We ran r²SCAN+rVV10 on LaBaTe2(11-20) surface [R-3m, no. 166] (9.3 Å slab) and found that its surface formation energy is 0.8 J/m².

We ran DFT (r2SCAN) on Sn2Pd4ScMg(11-20) surface [R-3m, no. 166] (11.4 Å slab) and found that its surface formation energy is 1.1 J/m².

When the (11-20) surface of CsGeBiBr6 [P312] (14.5 Å film) is calculated with WC (remark: doubtful: it includes the strain energy of another functional's geometry), the surface formation energy is 0.2 J/m².

When Sn6CuAu5(10-10) surface [P-31m, no. 162] (12.9 Å slab) is calculated with optPBE-vdW (remark: doubtful: it includes the strain energy of another functional's geometry), the surface formation energy is 0.7 J/m².

When Co2RhLa6(11-20) surface [P-31m, no. 162] (13.9 Å slab) is calculated with hybrid DFT (HSE06) (remark: doubtful: it includes the strain energy of another functional's geometry), the surface formation energy is 0.9 J/m².

When ordered Ga0.75Al0.25P0.75As0.25(100) surface [Pmm2, no. 25] (9.7 Å slab) is calculated with DFT-PBEsol, the surface formation energy is 0.9 J/m².

We ran r²SCAN+rVV10 on Al2Zn3Cu4(10-10) surface [P-3m1, no. 164] (10.8 Å slab) (remark: doubtful: it includes the strain energy of another functional's geometry) and found that its surface formation energy is 1.6 J/m².

When NiPdCoFe(110) surface [P4mm, no. 99] (3.6 Å slab) is calculated with hybrid DFT (HSE06) (remark: doubtful: it includes the strain energy of another functional's geometry), the surface formation energy is 1.7 J/m².